Relaxed structures from a DFT study of an adatom of Hf on free-standing monolayer 1T-HfS2

They can include metastable forms and reference structures, such as a clean host or a free molecule. Learned potentials proposed many of the starting structures, and made any amorphous part.

A slab (Hf37S72, charge +1, net moment 3 μB), relaxed in HSE06:
109
Lattice="21.8967 0 0 -10.9484 18.9631 0 0 0 19" pbc="T T F"
S 1.819 1.051 7.581
S 5.47 1.054 7.58
S 9.127 1.051 7.572
S 12.783 1.053 7.58
S 16.434 1.05 7.581
S 20.075 1.052 7.614
S -0.002 4.207 7.581
S 3.666 4.221 7.562
S 7.3 4.213 7.574
S 10.953 4.213 7.573
S 14.588 4.22 7.56
S 18.256 4.206 7.581
S -1.821 7.361 7.59
S 1.826 7.367 7.583
S 5.476 7.372 7.576
S 9.126 7.373 7.575
S 12.777 7.372 7.573
S 16.428 7.367 7.579
S -3.644 10.531 7.577
S 0.002 10.531 7.579
S 3.652 10.534 7.576
S 7.302 10.535 7.576
S 10.95 10.535 7.574
S 14.602 10.534 7.572
S -5.472 13.697 7.576
S -1.821 13.694 7.576
S 1.83 13.697 7.579
S 5.481 13.699 7.583
S 9.126 13.679 7.562
S 12.771 13.699 7.58
S -7.307 16.861 7.589
S -3.65 16.854 7.576
S 0.007 16.854 7.577
S 3.663 16.86 7.59
S 7.304 16.862 7.582
S 10.948 16.863 7.581
Hf 3.667 0.002 9.019
Hf 14.586 0.001 9.018
Hf -1.821 3.19 8.993
Hf 1.885 3.192 8.951
Hf 5.499 3.157 9.02
Hf 9.127 3.161 9.002
Hf 12.755 3.157 9.018
Hf 16.368 3.193 8.951
Hf -3.656 6.331 9.018
Hf 0.013 6.332 9.02
Hf 3.662 6.339 9.022
Hf 7.306 6.322 9.011
Hf 10.948 6.322 9.009
Hf 14.592 6.339 9.018
Hf -5.471 9.487 9.004
Hf -1.822 9.482 9.011
Hf 1.827 9.487 9.008
Hf 5.48 9.479 9.006
Hf 9.127 9.476 9.01
Hf 12.774 9.479 9.001
Hf -7.29 12.638 9.003
Hf -3.644 12.642 9.007
Hf 0 12.642 9.009
Hf 3.646 12.638 9.008
Hf 7.29 12.623 9.022
Hf 10.964 12.623 9.02
Hf 9.127 15.735 8.952
Hf -9.116 15.787 9.018
Hf -5.47 15.8 9.009
Hf -1.822 15.799 9.008
Hf 1.826 15.8 9.011
Hf 5.472 15.786 9.02
Hf -10.92 18.947 8.993
Hf 7.275 18.946 8.993
Hf -3.641 18.958 9.004
Hf -0.002 18.958 9.004
S 3.653 2.118 10.439
S 7.308 2.102 10.443
S 10.946 2.103 10.443
S 14.6 2.118 10.438
S 1.838 5.26 10.44
S 5.479 5.266 10.444
S 9.127 5.264 10.44
S 12.775 5.267 10.442
S 16.415 5.261 10.438
S -3.649 8.424 10.446
S 0.004 8.424 10.449
S 3.653 8.432 10.447
S 7.302 8.427 10.442
S 10.954 8.427 10.44
S 14.601 8.432 10.443
S -5.472 11.587 10.44
S -1.823 11.586 10.443
S 1.827 11.587 10.444
S 5.473 11.584 10.447
S 9.128 11.585 10.444
S 12.782 11.584 10.443
S -7.298 14.747 10.446
S -3.648 14.748 10.441
S 0.003 14.749 10.443
S 3.655 14.748 10.449
S 7.313 14.742 10.44
S 10.942 14.741 10.439
S -5.472 17.91 10.446
S -1.822 17.909 10.44
S 1.829 17.911 10.447
S 0.099 2.161 10.538
S 18.154 2.161 10.537
S -1.822 5.248 10.463
S 9.127 17.797 10.538
S -9.136 17.917 10.462
S 5.492 17.918 10.463
Hf 20.075 1.052 11.44

A slab (Hf37S72, net moment 2 μB), relaxed in HSE06:
109
Lattice="21.8967 0 0 -10.9484 18.9631 0 0 0 19" pbc="T T F"
S 20.073 1.054 7.528
S 3.656 4.219 7.637
S 7.297 4.211 7.645
S 10.95 4.211 7.644
S 14.592 4.219 7.636
S 5.471 7.375 7.644
S 9.124 7.375 7.641
S 12.777 7.375 7.644
S 7.297 10.539 7.644
S 10.951 10.539 7.644
S 9.124 13.689 7.636
S 5.463 1.048 7.661
S 9.124 1.045 7.655
S 12.785 1.048 7.659
S 1.805 1.056 7.661
S 16.443 1.056 7.659
S -0.008 4.196 7.661
S 18.257 4.196 7.66
S -1.824 7.361 7.673
S 1.814 7.368 7.661
S 16.434 7.368 7.66
S -3.643 10.535 7.67
S -0.006 10.534 7.67
S 3.642 10.54 7.655
S 14.606 10.54 7.655
S -5.472 13.703 7.67
S -1.825 13.696 7.674
S 1.823 13.702 7.669
S 5.475 13.709 7.659
S 12.773 13.71 7.66
S -7.311 16.864 7.673
S -3.654 16.852 7.67
S 0.004 16.852 7.67
S 3.662 16.864 7.672
S 7.311 16.874 7.659
S 10.937 16.874 7.66
Hf 1.848 3.175 9.033
Hf 16.4 3.175 9.032
Hf 9.124 15.776 9.031
Hf 3.623 0.008 9.101
Hf 7.293 0 9.091
Hf 10.954 0 9.09
Hf 14.624 0.008 9.099
Hf 18.322 0.044 9.073
Hf 21.821 0.045 9.075
Hf 20.072 3.074 9.075
Hf 5.478 3.155 9.087
Hf 9.124 3.161 9.072
Hf 12.77 3.155 9.086
Hf -0.007 6.295 9.1
Hf 3.646 6.328 9.087
Hf 7.299 6.321 9.074
Hf 10.949 6.321 9.073
Hf 14.602 6.328 9.086
Hf 18.255 6.295 9.1
Hf -5.47 9.477 9.09
Hf -1.824 9.471 9.108
Hf 1.821 9.477 9.091
Hf 5.474 9.482 9.072
Hf 9.124 9.483 9.074
Hf 12.774 9.483 9.072
Hf -7.301 12.649 9.091
Hf -3.65 12.642 9.106
Hf 0.001 12.642 9.105
Hf 3.652 12.648 9.09
Hf 7.292 12.642 9.086
Hf 10.956 12.642 9.086
Hf -5.483 15.809 9.109
Hf -1.825 15.805 9.105
Hf 1.834 15.809 9.107
Hf 5.494 15.823 9.099
Hf 12.754 15.823 9.1
S 3.655 2.12 10.519
S 7.303 2.111 10.519
S 10.945 2.111 10.518
S 14.593 2.12 10.517
S -1.825 5.217 10.533
S 1.838 5.267 10.518
S 5.477 5.27 10.512
S 9.124 5.269 10.507
S 12.771 5.27 10.511
S 16.41 5.266 10.518
S -3.652 8.415 10.53
S 0.003 8.416 10.53
S 3.655 8.431 10.518
S 7.3 8.429 10.507
S 10.948 8.429 10.507
S 14.593 8.43 10.518
S -5.48 11.586 10.528
S -1.824 11.585 10.537
S 1.831 11.586 10.527
S 5.476 11.584 10.518
S 9.124 11.587 10.511
S 12.772 11.584 10.518
S 7.307 14.74 10.517
S 10.94 14.74 10.518
S -7.312 14.754 10.53
S -3.653 14.752 10.537
S 0.004 14.752 10.537
S 3.663 14.754 10.529
S -9.168 17.936 10.534
S -5.484 17.92 10.531
S -1.824 17.917 10.528
S 1.835 17.92 10.529
S 5.518 17.936 10.532
S 0.123 2.179 10.642
S 18.125 2.178 10.64
S 9.123 17.77 10.64
Hf 20.073 1.054 11.472

A slab (Hf37S72, charge +2, net moment 2 μB), relaxed in rev-vdW-DF2:
109
Lattice="21.7761 0 0 -10.888 18.8586 0 0 0 19" pbc="T T F"
S 19.985 1.036 7.535
S 1.825 1.053 7.544
S 16.314 1.087 7.55
S 0.034 4.176 7.516
S 3.695 4.212 7.548
S 0.006 10.47 7.542
S -1.819 13.622 7.548
S 1.824 13.618 7.541
S 9.089 13.552 7.55
S 7.291 16.739 7.517
S 10.889 16.75 7.547
S 5.448 1.062 7.591
S 9.074 1.069 7.598
S 12.697 1.075 7.595
S 7.275 4.199 7.622
S 10.888 4.205 7.642
S 14.464 4.224 7.579
S 18.105 4.189 7.552
S -1.815 7.318 7.556
S 1.833 7.322 7.56
S 5.471 7.327 7.603
S 9.086 7.328 7.649
S 12.692 7.328 7.644
S 16.305 7.326 7.599
S -3.641 10.47 7.559
S 3.651 10.464 7.56
S 7.279 10.458 7.605
S 10.89 10.46 7.626
S 14.5 10.466 7.603
S -5.455 13.62 7.569
S 5.464 13.609 7.561
S 12.692 13.608 7.595
S -7.27 16.769 7.573
S -3.636 16.772 7.567
S -0.001 16.776 7.556
S 3.643 16.771 7.555
Hf -1.81 3.225 8.829
Hf 7.188 18.813 8.822
Hf 1.946 3.206 8.922
Hf 9.086 15.567 8.924
Hf -10.835 18.828 8.91
Hf 16.192 3.225 8.96
Hf -3.634 6.332 9.02
Hf 0.022 6.324 9.008
Hf 3.655 6.323 9.049
Hf -5.441 9.445 9.026
Hf -1.81 9.445 8.985
Hf 1.822 9.441 8.993
Hf 5.451 9.424 9.043
Hf -7.244 12.569 9.029
Hf -3.624 12.577 9.004
Hf -0.002 12.573 8.986
Hf 3.622 12.56 8.993
Hf -9.053 15.692 9.025
Hf -5.438 15.713 9.013
Hf -1.816 15.709 9.002
Hf 1.802 15.704 8.982
Hf 5.42 15.676 9.008
Hf -3.62 18.849 9.026
Hf -0.013 18.849 9.023
Hf 3.586 18.84 9.018
Hf -7.228 18.855 9.024
Hf 5.494 3.141 9.07
Hf 9.073 3.146 9.079
Hf 12.65 3.141 9.1
Hf 7.268 6.291 9.094
Hf 10.879 6.291 9.118
Hf 14.492 6.333 9.103
Hf 9.073 9.418 9.096
Hf 12.701 9.428 9.083
Hf 7.239 12.53 9.051
Hf 10.916 12.529 9.075
S -1.806 5.183 10.419
S 1.814 5.221 10.443
S -1.806 11.52 10.443
S 1.812 11.527 10.444
S 0.009 14.663 10.442
S 3.633 14.671 10.449
S 7.273 14.678 10.443
S 5.496 17.832 10.415
S 3.601 2.106 10.468
S 7.256 2.073 10.515
S 10.886 2.066 10.526
S 14.55 2.088 10.475
S 18.143 2.094 10.514
S 0.06 2.168 10.507
S 5.429 5.236 10.51
S 9.067 5.227 10.547
S 12.714 5.231 10.546
S 16.355 5.212 10.477
S -3.608 8.38 10.468
S 0 8.377 10.45
S 3.613 8.394 10.483
S 7.243 8.39 10.53
S 10.895 8.392 10.549
S 14.542 8.398 10.529
S -5.429 11.531 10.475
S 5.424 11.533 10.484
S 9.068 11.539 10.513
S 12.721 11.538 10.519
S -7.26 14.679 10.478
S -3.626 14.666 10.457
S 10.864 14.689 10.47
S 9.037 17.729 10.508
S -9.116 17.836 10.459
S -5.454 17.808 10.476
S -1.813 17.796 10.472
S 1.826 17.794 10.465
Hf 20.012 1.023 11.484

A slab (Hf37S72, charge +1, net moment 3 μB), relaxed in rev-vdW-DF2:
109
Lattice="21.7761 0 0 -10.888 18.8586 0 0 0 19" pbc="T T F"
S 1.823 1.057 7.542
S 16.323 1.057 7.542
S 0.012 4.194 7.542
S 18.134 4.194 7.542
S 7.262 16.751 7.542
S 10.884 16.751 7.542
S 19.961 1.048 7.553
S 5.442 1.058 7.576
S 9.073 1.057 7.574
S 12.704 1.058 7.576
S 3.66 4.209 7.553
S 7.26 4.198 7.592
S 10.886 4.198 7.592
S 14.485 4.209 7.552
S -1.815 7.322 7.571
S 1.822 7.327 7.576
S 5.451 7.332 7.592
S 9.073 7.334 7.604
S 12.695 7.332 7.592
S 16.324 7.327 7.576
S -3.633 10.472 7.564
S 0.003 10.472 7.564
S 3.637 10.472 7.575
S 7.264 10.472 7.592
S 10.882 10.472 7.592
S 14.509 10.472 7.575
S -5.45 13.62 7.564
S -1.815 13.62 7.559
S 1.821 13.62 7.564
S 5.454 13.616 7.576
S 9.073 13.583 7.552
S 12.693 13.616 7.576
S -7.269 16.769 7.571
S -3.633 16.768 7.563
S 0.003 16.768 7.563
S 3.64 16.769 7.57
Hf -1.815 3.194 8.914
Hf 1.895 3.19 8.949
Hf 16.25 3.19 8.948
Hf 9.073 15.62 8.947
Hf -10.844 18.833 8.913
Hf 7.214 18.833 8.912
Hf 3.65 0 9.022
Hf 7.265 -0.001 9.016
Hf 10.881 -0.001 9.016
Hf 14.496 0 9.022
Hf 5.469 3.142 9.047
Hf 9.073 3.148 9.036
Hf 12.676 3.142 9.047
Hf -3.64 6.304 9.022
Hf 0.01 6.304 9.022
Hf 3.641 6.309 9.047
Hf 14.505 6.31 9.047
Hf -5.446 9.436 9.016
Hf -1.815 9.433 9.007
Hf 1.817 9.435 9.016
Hf 5.448 9.427 9.037
Hf 12.698 9.427 9.037
Hf 7.244 12.55 9.047
Hf 10.902 12.55 9.047
Hf -7.255 12.567 9.016
Hf -3.628 12.573 9.008
Hf -0.002 12.573 9.008
Hf 3.625 12.567 9.016
Hf -9.063 15.697 9.022
Hf -5.441 15.714 9.006
Hf -1.815 15.714 9.008
Hf 1.811 15.714 9.006
Hf 5.434 15.698 9.022
Hf 7.263 6.289 9.054
Hf 10.883 6.289 9.054
Hf 9.073 9.424 9.054
S 0.075 2.139 10.519
S 3.616 2.103 10.465
S 7.26 2.083 10.487
S 10.886 2.083 10.487
S 14.53 2.103 10.465
S 18.071 2.139 10.518
S -1.815 5.199 10.456
S 1.814 5.224 10.466
S 5.438 5.235 10.493
S 9.073 5.232 10.5
S 12.708 5.235 10.493
S 16.332 5.224 10.465
S -3.625 8.377 10.468
S -0.004 8.377 10.468
S 3.62 8.389 10.487
S 7.253 8.385 10.5
S 10.893 8.385 10.5
S 14.526 8.389 10.487
S -5.44 11.527 10.465
S -1.815 11.523 10.458
S 1.81 11.527 10.465
S 5.432 11.529 10.487
S 9.073 11.531 10.493
S 12.714 11.529 10.487
S -7.261 14.674 10.468
S -3.631 14.669 10.457
S 0.001 14.669 10.457
S 3.631 14.674 10.468
S 7.271 14.675 10.465
S 10.875 14.675 10.465
S 9.073 17.724 10.518
S -9.108 17.831 10.456
S -5.45 17.809 10.468
S -1.815 17.806 10.465
S 1.82 17.81 10.467
S 5.478 17.831 10.456
Hf 19.961 1.048 11.458

A slab (Hf37S72, net moment 2 μB), relaxed in rev-vdW-DF2:
109
Lattice="21.7761 0 0 -10.888 18.8586 0 0 0 19" pbc="T T F"
S 19.962 1.048 7.51
S 5.434 1.049 7.649
S 9.073 1.048 7.646
S 12.713 1.049 7.648
S 1.805 1.056 7.634
S 16.343 1.055 7.633
S 0.002 4.178 7.634
S 3.646 4.201 7.625
S 10.888 4.193 7.65
S 14.5 4.201 7.623
S 18.146 4.179 7.633
S 1.811 7.324 7.649
S 12.701 7.333 7.65
S 16.336 7.325 7.649
S -3.627 10.472 7.647
S -0.002 10.472 7.647
S 3.629 10.477 7.646
S 10.886 10.476 7.65
S 14.518 10.477 7.646
S -5.448 13.625 7.647
S -1.815 13.62 7.646
S 1.818 13.625 7.647
S 5.45 13.628 7.649
S 9.074 13.6 7.624
S 12.697 13.628 7.649
S -3.635 16.764 7.647
S 0.006 16.764 7.647
S 7.271 16.769 7.634
S 10.877 16.768 7.634
S 7.258 4.193 7.65
S -1.814 7.317 7.651
S 5.446 7.333 7.65
S 9.073 7.334 7.656
S 7.261 10.476 7.65
S -7.273 16.772 7.652
S 3.644 16.772 7.651
Hf 18.194 0.028 9.026
Hf 21.73 0.027 9.026
Hf 19.961 3.089 9.026
Hf 1.862 3.171 9.037
Hf 16.284 3.171 9.033
Hf 9.074 15.66 9.035
Hf 3.61 0.005 9.102
Hf 7.254 0.001 9.093
Hf 10.893 0.001 9.093
Hf 14.537 0.005 9.101
Hf 5.453 3.138 9.104
Hf 9.073 3.143 9.093
Hf 12.694 3.138 9.103
Hf -0.006 6.267 9.102
Hf 3.629 6.297 9.104
Hf 7.259 6.286 9.105
Hf 10.888 6.286 9.105
Hf 14.518 6.297 9.103
Hf 18.152 6.267 9.101
Hf -5.442 9.425 9.093
Hf -1.815 9.42 9.098
Hf 1.813 9.425 9.093
Hf 5.444 9.429 9.093
Hf 9.074 9.429 9.105
Hf 12.703 9.429 9.093
Hf -7.262 12.576 9.093
Hf -3.631 12.571 9.093
Hf 0.002 12.571 9.093
Hf 3.633 12.577 9.093
Hf 7.25 12.567 9.104
Hf 10.898 12.567 9.104
Hf -5.452 15.72 9.098
Hf -1.815 15.718 9.093
Hf 1.823 15.72 9.098
Hf 5.458 15.73 9.101
Hf 12.689 15.73 9.102
S 3.628 2.103 10.544
S 14.52 2.103 10.542
S -1.815 5.18 10.541
S 1.82 5.234 10.543
S 16.326 5.233 10.542
S -3.628 8.37 10.545
S -0.001 8.37 10.545
S -5.445 11.524 10.541
S -1.815 11.522 10.541
S 1.816 11.524 10.541
S -7.268 14.675 10.545
S -3.632 14.669 10.542
S 0.003 14.669 10.541
S 3.639 14.675 10.545
S 7.266 14.666 10.543
S 10.881 14.666 10.543
S -9.124 17.84 10.541
S -5.455 17.816 10.546
S -1.814 17.812 10.541
S 1.826 17.816 10.545
S 5.495 17.841 10.54
S 7.261 2.091 10.551
S 10.886 2.091 10.55
S 0.11 2.159 10.636
S 18.035 2.16 10.636
S 5.441 5.237 10.551
S 9.074 5.235 10.552
S 12.706 5.237 10.55
S 3.627 8.386 10.551
S 7.255 8.384 10.552
S 10.892 8.384 10.552
S 14.52 8.386 10.55
S 5.439 11.525 10.55
S 9.074 11.528 10.551
S 12.708 11.525 10.55
S 9.073 17.683 10.636
Hf 19.96 1.048 11.49

A slab (Hf37S72, charge -1, net moment 1 μB), relaxed in rev-vdW-DF2:
109
Lattice="21.7761 0 0 -10.888 18.8586 0 0 0 19" pbc="T T F"
S 10.869 16.771 7.518
S 1.809 1.049 7.629
S 9.064 1.05 7.624
S 12.7 1.046 7.607
S 19.982 1.041 7.595
S 5.441 1.057 7.614
S 16.324 1.051 7.581
S 0.003 4.178 7.646
S 7.249 4.192 7.638
S 10.88 4.194 7.623
S 14.516 4.192 7.605
S 18.163 4.183 7.618
S -1.805 7.329 7.638
S 5.437 7.338 7.65
S 9.066 7.34 7.636
S 12.696 7.339 7.619
S 16.339 7.337 7.616
S -3.628 10.481 7.632
S 0.005 10.475 7.644
S 7.258 10.488 7.65
S 10.877 10.473 7.61
S 14.512 10.491 7.627
S -5.459 13.629 7.641
S -1.817 13.618 7.634
S 1.824 13.615 7.642
S 5.456 13.624 7.648
S 9.067 13.628 7.627
S 12.691 13.626 7.615
S 7.274 16.747 7.598
S -7.267 16.772 7.62
S -3.643 16.762 7.631
S 0.001 16.756 7.621
S 3.644 16.752 7.621
S 3.621 4.186 7.65
S 1.813 7.33 7.653
S 3.633 10.482 7.654
Hf 3.636 0.016 9.042
Hf 10.876 12.559 9.035
Hf 12.655 15.744 9.01
Hf 7.264 18.855 8.996
Hf 10.892 0.001 9.058
Hf 1.8 3.106 9.097
Hf 5.434 3.139 9.093
Hf 9.072 3.139 9.075
Hf 12.711 3.138 9.054
Hf 16.348 3.129 9.051
Hf 19.964 3.092 9.083
Hf -0.004 6.264 9.102
Hf 3.625 6.276 9.1
Hf 7.258 6.287 9.086
Hf 10.891 6.29 9.072
Hf 14.518 6.283 9.054
Hf 18.147 6.269 9.074
Hf -1.819 9.424 9.087
Hf 1.818 9.428 9.099
Hf 5.451 9.439 9.101
Hf 9.072 9.441 9.09
Hf 12.701 9.442 9.075
Hf 16.321 9.43 9.073
Hf -3.64 12.578 9.083
Hf 0.003 12.579 9.089
Hf 3.648 12.588 9.106
Hf 7.287 12.605 9.097
Hf 14.494 12.591 9.095
Hf -5.471 15.724 9.096
Hf -1.82 15.724 9.076
Hf 1.83 15.723 9.078
Hf 5.492 15.739 9.084
Hf 9.142 15.753 9.08
Hf 10.891 18.783 9.069
Hf -3.64 18.854 9.081
Hf 3.649 18.851 9.054
S 3.632 2.086 10.548
S 7.26 2.092 10.533
S 10.895 2.094 10.516
S 14.523 2.093 10.504
S 18.128 2.091 10.516
S -1.824 5.22 10.532
S 1.811 5.224 10.548
S 5.445 5.237 10.546
S 9.078 5.237 10.529
S 12.708 5.235 10.514
S 16.327 5.234 10.51
S -3.636 8.377 10.523
S -0.006 8.379 10.541
S 3.63 8.381 10.548
S 7.262 8.382 10.545
S 10.893 8.383 10.529
S 14.519 8.376 10.519
S -5.452 11.527 10.53
S -1.82 11.527 10.531
S 1.814 11.53 10.543
S 5.456 11.535 10.549
S 9.086 11.526 10.547
S 12.7 11.514 10.53
S -7.302 14.692 10.532
S -3.636 14.672 10.532
S 0.001 14.676 10.527
S 3.642 14.685 10.536
S -5.438 17.816 10.534
S -1.809 17.812 10.523
S 1.817 17.818 10.514
S 5.441 17.83 10.519
S -0.006 2.045 10.551
S 10.917 14.546 10.632
S 7.3 14.698 10.555
S -8.963 17.847 10.635
S 8.936 17.896 10.611
Hf 10.857 16.774 11.482

A slab (Hf37S72, charge -2), relaxed in rev-vdW-DF2:
109
Lattice="21.7761 0 0 -10.888 18.8586 0 0 0 19" pbc="T T F"
S 10.888 16.763 7.523
S 1.795 1.048 7.594
S 5.438 1.044 7.577
S 9.069 1.039 7.595
S 12.706 1.04 7.596
S 16.337 1.044 7.578
S 19.981 1.047 7.594
S 0 4.18 7.642
S 3.61 4.185 7.619
S 7.25 4.191 7.594
S 10.888 4.19 7.589
S 14.526 4.191 7.595
S 18.166 4.185 7.62
S -1.807 7.331 7.644
S 1.807 7.331 7.644
S 5.43 7.341 7.618
S 9.068 7.341 7.593
S 12.707 7.341 7.594
S 16.345 7.341 7.618
S -3.628 10.484 7.643
S 0 10.477 7.649
S 3.628 10.484 7.644
S 7.253 10.496 7.618
S 10.888 10.484 7.576
S 14.523 10.496 7.618
S -5.453 13.625 7.64
S -1.82 13.615 7.644
S 1.82 13.615 7.645
S 5.452 13.625 7.641
S 9.063 13.637 7.594
S 12.713 13.637 7.593
S -7.268 16.745 7.594
S -3.643 16.749 7.62
S 0 16.747 7.62
S 3.643 16.749 7.62
S 7.268 16.745 7.595
Hf 10.887 0.001 9.045
Hf 5.419 3.117 9.045
Hf 9.064 3.138 9.03
Hf 12.712 3.138 9.03
Hf 16.356 3.118 9.046
Hf 7.26 6.286 9.042
Hf 10.888 6.297 9.029
Hf 14.516 6.286 9.043
Hf 9.084 9.464 9.043
Hf 12.692 9.464 9.044
Hf 10.888 12.614 9.011
Hf -7.294 18.837 9.01
Hf -3.665 18.85 9.046
Hf 7.293 18.839 9.01
Hf 3.663 18.85 9.046
Hf 1.805 3.082 9.083
Hf 19.972 3.082 9.083
Hf 0 6.255 9.102
Hf 3.63 6.266 9.08
Hf 18.146 6.266 9.08
Hf -1.822 9.425 9.095
Hf 1.822 9.425 9.095
Hf 5.462 9.438 9.08
Hf 16.314 9.438 9.08
Hf -3.655 12.587 9.101
Hf 0 12.58 9.096
Hf 3.655 12.587 9.102
Hf 7.306 12.611 9.081
Hf 14.47 12.611 9.081
Hf -5.502 15.736 9.083
Hf -1.832 15.726 9.081
Hf 1.831 15.726 9.082
Hf 5.501 15.737 9.083
Hf 9.148 15.758 9.081
Hf 12.628 15.758 9.08
Hf 10.888 18.771 9.079
S 3.644 2.09 10.521
S 7.257 2.094 10.493
S 10.888 2.101 10.489
S 14.519 2.094 10.494
S 18.132 2.09 10.521
S -1.821 5.22 10.534
S 1.821 5.22 10.534
S 5.454 5.23 10.506
S 9.078 5.236 10.488
S 12.698 5.236 10.489
S 16.322 5.23 10.507
S -3.639 8.376 10.53
S 0 8.377 10.541
S 3.639 8.376 10.53
S 7.271 8.377 10.505
S 10.888 8.383 10.492
S 14.505 8.377 10.506
S -5.463 11.529 10.533
S -1.819 11.526 10.54
S 1.819 11.526 10.541
S 5.463 11.529 10.534
S 9.085 11.514 10.52
S 12.691 11.514 10.52
S -3.643 14.681 10.534
S 0 14.678 10.531
S 3.643 14.681 10.535
S -5.442 17.826 10.521
S -1.817 17.824 10.508
S 1.816 17.824 10.508
S 5.441 17.826 10.521
S 0 2.052 10.551
S 10.888 14.533 10.62
S -7.296 14.688 10.55
S 7.295 14.688 10.551
S -8.957 17.878 10.619
S 8.956 17.878 10.62
Hf 10.888 16.764 11.477
